First-principles data

Q: What does r2SCAN give for a (110)-oriented surface of Mo8Ru (space group #139) (6.6-Å-thick slab)?
A: The surface formation energy is 3.16 J/m².

Task: estimate the r2SCAN result for the (110) surface of Y3Te2Se (space group I4/mmm) (5.9 Å film).
Answer: electronic density of states near the Fermi level (within about 0.2 eV) 0.402 states/eV per atom

Q: What does HSE06+D3(BJ) give for In8TeS3Se4 (space group #6)?
A: The calculated largest spacing between adjacent energy levels near the Fermi level is 1.330 eV and the calculated HOMO-LUMO gap is 1.330 eV.

Task: estimate the rigid-ion Morse (force field) result for a (100)-oriented surface of BaSr2O3 (space group #71) (5.5-Å-thick slab).
Answer: surface formation energy 1.06 J/m²

Q: What does r2SCAN give for the (010) surface of AgNi2GaF8 (space group Cmmm) (10.1 Å film)?
A: The electron affinity χ is 4.86 eV.

Task: estimate the r2SCAN result for a (11-20)-oriented surface of TaSnSe2 (space group #187) (6.8-Å-thick slab).
Answer: workfunction 4.38 eV

Task: estimate the PBEsol result for CrHfAs2 (space group #164).
Answer: electronic density of states near the Fermi level (within about 0.4 eV) 0.482 states/eV per atom and largest atomic spin magnetic moment 2.565 μ_B

Task: estimate the HSE06 result for a neutral O vacancy (site 1 of 3) in Sr2LaTaO6 (space group #14) (cell size N_atoms = 40).
Answer: calculated largest spacing between adjacent energy levels near the Fermi level 3.769 eV and calculated HOMO-LUMO gap 1.470 eV

Q: What does PBEsol give for a (110)-oriented surface of MgPtCuIn (space group #216) (6.7-Å-thick slab)?
A: The workfunction is 4.33 eV.

Q: What does r2SCAN+SOC give for neutral H in an interstitial position in padmaite (PdBiSe) (24-atom supercell, elemental reference states) (remark: doubtful: it includes the strain energy of another functional's geometry)?
A: The defect formation enthalpy ΔHf is 0.80 eV.

Q: What does r2SCAN give for Ag4SbAs3Se4 (space group #6)?
A: The electronic density of states near the Fermi level (within about 0.4 eV) is 0.113 states/eV per atom and the energy of mixing ΔE_mix (reference states: AgSbSe and AgAsSe, both in space group Pnma) is -1.094 meV atom⁻¹.

Q: What does PET-OMat-S (machine-learned potential) give for a (11-20)-oriented surface of CoAs2O6 (space group #162) (7.2-Å-thick slab) (remark: not the ground state)?
A: The surface formation energy is 1.08 J/m².

Task: estimate the r2SCAN result for a (110)-oriented surface of Ag4Zn5Al (space group #123) (7.9-Å-thick slab).
Answer: electronic density of states near the Fermi level (within about 0.2 eV) 0.313 states/eV per atom

Q: What does r2SCAN give for the (11-20) surface of LiLuTe2 (space group P-3m1) (4.2 Å film)?
A: The surface formation energy is 0.37 J/m².

Task: estimate the RS-DDH result for a neutral Lu vacancy in Rb2LiLuCl6 (space group #225) (cell size N_atoms = 40).
Answer: calculated largest spacing between adjacent energy levels near the Fermi level 3.148 eV, M_tot per cell 1 μ_B and largest atomic spin magnetic moment 0.273 μ_B

Q: What does r2SCAN give for V2MoWO10 (space group P-4) (remark: doubtful)?
A: The electron effective mass is 1.10 m₀.